First-principles data

Q: What does SevenNet-0 (machine-learned potential) give for a (001)-oriented FeHfGe surface (I4/mmm) (19.7 Å thick)?
A: The surface energy is 1.4 J/m2.

Q: What does r2SCAN give for a (101)-oriented Zn2SrP2 surface (I4/mmm) (11.2 Å thick)?
A: The surface energy is 0.7 J/m2.

Task: estimate the PET-OMat-S (machine-learned potential) result for a (001)-oriented rock-salt SrS surface (Fm-3m) (14.9 Å thick).
Answer: surface energy 0.4 J/m2

Q: What does PET-OMAD-S (machine-learned potential) give for a (010)-oriented Pd2ZrSi2 surface (Cmc21) (22.4 Å thick)?
A: The surface energy is 1.9 J/m2.

Task: estimate the r2SCAN result for the (001) surface of ScPd4As2 (P42/mnm) (8.0 Å film).
Answer: surface energy 1.2 J/m2

Q: What does PET-OMAD-S (machine-learned potential) give for the (10-10) surface of ZrOsAs (P-62m) (17.0 Å film)?
A: The surface energy is 2.2 J/m2.

Task: estimate the MACE-MPA-0 (machine-learned potential) result for a (10-10)-oriented Pd2Te3 surface (P-3m1) (14.2 Å thick).
Answer: surface energy 0.3 J/m2

Task: estimate the PBEsol result for a (11-20)-oriented AlAuHf surface (P63/mmc) (8.9 Å thick).
Answer: surface energy 1.8 J/m2

Q: What does r2SCAN give for the (100) surface of MnFe2Pt (I4/mmm) (5.4 Å film) (remark: not the ground state; doubtful: it includes the strain energy of another functional's geometry)?
A: The surface energy is 2.0 J/m2.

Task: estimate the AM05 result for a (010)-oriented BiRuSb surface (P21/c) (10.2 Å thick) (remark: doubtful: it includes the strain energy of another functional's geometry).
Answer: surface energy 1.1 J/m2

Q: What does HSE06 give for a (001)-oriented PtS2 surface (Fd-3m) (10.0 Å thick) (remark: doubtful: it includes the strain energy of another functional's geometry)?
A: The surface energy is 0.9 J/m2.

Task: estimate the PBEsol result for the (10-10) surface of SrLa2 (P-3m1) (13.1 Å film).
Answer: surface energy 0.7 J/m2

Task: estimate the r²SCAN+SOC result for a (100)-oriented Ga2Ti2Hf surface (P4/mbm) (14.4 Å thick).
Answer: surface energy 2.2 J/m2

Q: What does r²SCAN+D3(BJ) give for a (001)-oriented HfBa2O4 surface (I4/mmm) (6.7 Å thick)?
A: The surface energy is 0.7 J/m2.

Q: What does r²SCAN+SOC give for a (010)-oriented W5V4 surface (C2/m) (4.3 Å thick) (remark: doubtful: it includes the strain energy of another functional's geometry)?
A: The surface energy is 3.2 J/m2.

Q: What does LDA give for a (001)-oriented CoHfSi surface (Pnma) (7.0 Å thick) (remark: doubtful: it includes the strain energy of another functional's geometry)?
A: The surface energy is 3.0 J/m2.

Q: What does PBEsol give for a (10-10)-oriented Bi2La3Se surface (P-3m1) (3.9 Å thick)?
A: The surface energy is 1.2 J/m2.

Q: What does HSE06 give for a (11-20)-oriented GaMnInF6 surface (P312) (8.1 Å thick)?
A: The surface energy is 0.3 J/m2.

Task: estimate the BEEF-vdW result for a (11-20)-oriented Cu7Pd2 surface (P-31m) (4.5 Å thick) (remark: doubtful: it includes the strain energy of another functional's geometry).
Answer: surface energy 1.4 J/m2

Q: What does PBEsol give for the (110) surface of Ti3Cu (P4/mmm) (6.1 Å film)?
A: The surface energy is 2.1 J/m2.

Task: estimate the GAM result for the (110) surface of InSb (P42/mnm) (8.4 Å film) (remark: doubtful: it includes the strain energy of another functional's geometry).
Answer: surface energy 0.6 J/m2

Q: What does PBEsol give for the (001) surface of LuPO4 (I41/a) (5.5 Å film)?
A: The surface energy is 0.8 J/m2.

Q: What does PBEsol give for a (11-20)-oriented WCrCN surface (P3m1) (7.0 Å thick)?
A: The surface energy is 3.3 J/m2.

Task: estimate the r2SCAN result for a (100)-oriented ordered Mg0.8Zn0.2Se surface (I-4m2) (6.2 Å thick).
Answer: surface energy 0.5 J/m2